Simulation summary

* Zr$_{2}$Al$_{2}$O$_{7}$ in the amorphous state, reaction Zr-O + NH3 → Zr-NH2 + H-O of one molecule with one Zr-O bond, at the TS of a representative 2.17 Å Zr–O bond, attacked Zr with 7 O neighbours, leaving O with 1 Al and 2 Zr at 97°, 107° to the bond: r2SCAN+rVV10 (remark: a learned potential made the glass; other bonds change too; the attacked bond doesn't fully break) Bader atomic charge Q of the attacked zirconium centre 2.67 e, leaving O Bader charge -1.40 e, net atomic charge of the molecule's N from Bader analysis -1.41 e, QTAIM charge of the transferred H atom 0.59 e